Calculated properties

According to r2SCAN, Reuss's bound at 300 K, tetragonal dihafnium silicide [I4/mcm, #140] has a r2SCAN Reuss-averaged bulk modulus at 300 K of 143.9 GPa.
According to r2SCAN, Reuss's bound at 300 K, bcc elemental iron has a r2SCAN Reuss-averaged bulk modulus at 300 K of 167.8 GPa. Experimentally, it has a bulk modulus of 160 GPa (approximate value).
At the r2SCAN, Reuss's bound at 300 K level, calcite-type gallium orthoborate shows a r2SCAN Reuss-averaged bulk modulus at 300 K of 199.4 GPa.
According to r2SCAN, Reuss's bound at 300 K, sillenite TiBi$_{12}$O$_{20}$ has a r2SCAN Reuss-averaged bulk modulus at 300 K of 57.1 GPa.